Simulation summary

vdW-DF2 run on ordered La2GaSi2.5Ge0.5 (space group C2) (remark: doubtful: it includes the strain energy of another functional's geometry) finished: energy of mixing from La2GaSi3 and La2GaGe3 in the Imm2 structure = 1.656 meV/atom